{"compound": "Ti2.5Sc2.5Ge4", "space_group": "Pnma", "system": "random alloy", "method": "r²SCAN", "formation energy per atom [eV per atom]": -0.8}
{"compound": "Ca0.375Y0.625VO3", "space_group": "Pnma", "system": "random alloy", "method": "r2SCAN+U", "formation energy per atom [eV per atom]": -3.2}
{"compound": "RuSi0.733Hf0.267", "space_group": "Pm-3m", "system": "random alloy", "method": "r²SCAN", "formation energy per atom [eV per atom]": -0.7}
{"compound": "Ca3Ge0.905Sn0.095O", "space_group": "Pm-3m, no. 221", "system": "random substitutional alloy", "method": "r²SCAN", "formation energy per atom [eV per atom]": -1.7}
{"compound": "AgAuBr2Cl2", "space_group": "C2/c", "method": "r2SCAN+rVV10", "formation energy per atom [eV per atom]": -0.4}
{"compound": "GexAg1−xS (x = 0.875)", "space_group": "Pnma, no. 62", "system": "random substitutional alloy", "method": "r2SCAN+rVV10", "formation energy per atom [eV per atom]": -0.2}
{"compound": "CuF3", "space_group": "C2/m, no. 12", "method": "r2SCAN+rVV10", "formation energy per atom [eV per atom]": -1.6}
{"compound": "Zn2VO(PO4)2", "space_group": "I4cm, no. 108", "method": "r2SCAN+U", "formation energy per atom [eV per atom]": -2.3}
{"compound": "NiNb4S8", "space_group": "P6_3/mmc, no. 194", "method": "r²SCAN", "formation energy per atom [eV per atom]": -1.2}
{"compound": "MoNiP", "space_group": "P-62m, no. 189", "method": "r²SCAN", "formation energy per atom [eV per atom]": -0.6}
{"compound": "Ca2Cu3", "space_group": "P-3m1", "method": "r2SCAN+rVV10", "formation energy per atom [eV per atom]": 0.0}
{"compound": "tetragonal WSi2", "measured": "formation enthalpy -22.4 kcal/mol (tetragonal)", "method": "r²SCAN", "formation energy per atom [eV per atom]": -0.3}
{"compound": "Ba1.5Sr1.5GeO", "space_group": "Pnma, no. 62", "system": "random substitutional alloy", "method": "r2SCAN+rVV10", "formation energy per atom [eV per atom]": -1.6}
{"compound": "L12 Fe3Ge", "method": "r²SCAN", "formation energy per atom [eV per atom]": -0.1}
{"compound": "Rh3Te4", "space_group": "C2/m, no. 12", "method": "r²SCAN", "formation energy per atom [eV per atom]": -0.4}
{"compound": "NiCu7", "space_group": "Fm-3m, no. 225", "method": "r²SCAN", "formation energy per atom [eV per atom]": 0.0}